Calculated properties

Within HSE06 + Boltzmann transport with a constant mean free path, Ni₃Ca₂Ge₂ (space group Pmma, #51) (r2SCAN structure, axes b < c < a) (remark: not checked against measurements) is found to have a transverse orbital magnetoresistance Δρ/ρ (averaged over three axes, with field times mean free path at 100 T nm) of 2.4 %, a transverse orbital magnetoresistance Δρ/ρ (averaged over three axes, with field times mean free path at 1000 T nm) of 59 %, a longitudinal orbital magnetoresistance Δρ/ρ (averaged over three axes, with field times mean free path at 100 T nm) of 1.2 % and a longitudinal orbital magnetoresistance Δρ/ρ (averaged over three axes, with field times mean free path at 1000 T nm) of 16 %. Within LAK + Boltzmann transport with a constant mean free path, Nb4NiSi (space group P4/mcc) (r2SCAN structure) (remark: not checked against measurements) is found to have a transverse orbital magnetoresistance Δρ/ρ (averaged over three axes, with field times mean free path at 100 T nm) of 3.8 %, a transverse orbital magnetoresistance Δρ/ρ (averaged over three axes, with field times mean free path at 1000 T nm) of 75 %, a longitudinal orbital magnetoresistance Δρ/ρ (averaged over three axes, with field times mean free path at 100 T nm) of 1.7 % and a longitudinal orbital magnetoresistance Δρ/ρ (averaged over three axes, with field times mean free path at 1000 T nm) of 23 %. Within r²SCAN + SOC + Boltzmann transport with a constant mean free path, RuLaSi₃ (space group I4mm, #107) (r2SCAN structure) (remark: not checked against measurements) is found to have a transverse orbital magnetoresistance Δρ/ρ (averaged over three axes, with field times mean free path at 100 T nm) of 0.53 %, a transverse orbital magnetoresistance Δρ/ρ (averaged over three axes, with field times mean free path at 1000 T nm) of 23 %, a longitudinal orbital magnetoresistance Δρ/ρ (averaged over three axes, with field times mean free path at 100 T nm) of 0.15 % and a longitudinal orbital magnetoresistance Δρ/ρ (averaged over three axes, with field times mean free path at 1000 T nm) of 5.0 %. SnPdSc (space group P-62c, #190) (r2SCAN structure) was studied in r²SCAN + Boltzmann transport with a constant mean free path (remark: not checked against measurements), where its transverse orbital magnetoresistance Δρ/ρ (averaged over three axes, with field times mean free path at 100 T nm) equals 2.8 %, its transverse orbital magnetoresistance Δρ/ρ (averaged over three axes, with field times mean free path at 1000 T nm) equals 65 %, its longitudinal orbital magnetoresistance Δρ/ρ (averaged over three axes, with field times mean free path at 100 T nm) equals 0.84 % and its longitudinal orbital magnetoresistance Δρ/ρ (averaged over three axes, with field times mean free path at 1000 T nm) equals 16 %. Ni₉LaSi₂ (space group I4₁/amd, #141) (r2SCAN structure) was studied in HSE06 + Boltzmann transport with a constant mean free path (remark: not checked against measurements), where its transverse orbital magnetoresistance Δρ/ρ (averaged over three axes, with field times mean free path at 100 T nm) equals 3.7 %, its transverse orbital magnetoresistance Δρ/ρ (averaged over three axes, with field times mean free path at 1000 T nm) equals 73 %, its longitudinal orbital magnetoresistance Δρ/ρ (averaged over three axes, with field times mean free path at 100 T nm) equals 1.8 % and its longitudinal orbital magnetoresistance Δρ/ρ (averaged over three axes, with field times mean free path at 1000 T nm) equals 21 %. Ni₂LaAsN (space group Cmcm, #63) (r2SCAN structure, axes a < c < b) was studied in r²SCAN + Boltzmann transport with a constant mean free path (remark: not checked against measurements), where its transverse orbital magnetoresistance Δρ/ρ (averaged over three axes, with field times mean free path at 100 T nm) equals 2.1 %, its transverse orbital magnetoresistance Δρ/ρ (averaged over three axes, with field times mean free path at 1000 T nm) equals 50 %, its longitudinal orbital magnetoresistance Δρ/ρ (averaged over three axes, with field times mean free path at 100 T nm) equals 0.71 % and its longitudinal orbital magnetoresistance Δρ/ρ (averaged over three axes, with field times mean free path at 1000 T nm) equals 14 %. Sn₄AuNi₂ (space group R-3m, #166) (r2SCAN structure) was studied in r²SCAN + Boltzmann transport with a constant mean free path (remark: not checked against measurements), where its transverse orbital magnetoresistance Δρ/ρ (averaged over three axes, with field times mean free path at 100 T nm) equals 1.6 %, its transverse orbital magnetoresistance Δρ/ρ (averaged over three axes, with field times mean free path at 1000 T nm) equals 48 %, its longitudinal orbital magnetoresistance Δρ/ρ (averaged over three axes, with field times mean free path at 100 T nm) equals 1.0 % and its longitudinal orbital magnetoresistance Δρ/ρ (averaged over three axes, with field times mean free path at 1000 T nm) equals 27 %. Within r²SCAN + SOC + Boltzmann transport with a constant mean free path, HfTe3 (space group P21/m) (r2SCAN structure, axes b < a < c) (remark: not checked against measurements; without dispersion, so weakly bound layers or chains may lie too far apart) is found to have a transverse orbital magnetoresistance Δρ/ρ (averaged over three axes, with field times mean free path at 100 T nm) of 1.3 %, a transverse orbital magnetoresistance Δρ/ρ (averaged over three axes, with field times mean free path at 1000 T nm) of 44 %, a longitudinal orbital magnetoresistance Δρ/ρ (averaged over three axes, with field times mean free path at 100 T nm) of 0.72 % and a longitudinal orbital magnetoresistance Δρ/ρ (averaged over three axes, with field times mean free path at 1000 T nm) of 14 %.